formula	symmetry	system	functional	remark	result
Ti2Pt9Ge	P4/mmm	Cu substituting for Pt (site 1 of 4), 1 in 18	r²SCAN	-	ΔE_sub 0.25 eV
GeC7	Cm	-	TPSS	-	hole effective mass m_h* harmonically averaged over directions 0.552 m_e; ΔE_mix vs. P63/mmc Ge and P63/mmc C 678.5 meV atom⁻¹
(10-10)-oriented Fe2Co2PtNi surface	P-3m1	slab thickness = 3.5 Å	HSE	-	computed bandgap 0.00 eV
SrMgAl3Si	P3m1	-	WC	doubtful: it includes the strain energy of another functional's geometry	excess enthalpy over a mechanical mixture of P6/mmm SrMgSi4 and P6/mmm SrMgAl4 -42.58 meV atom⁻¹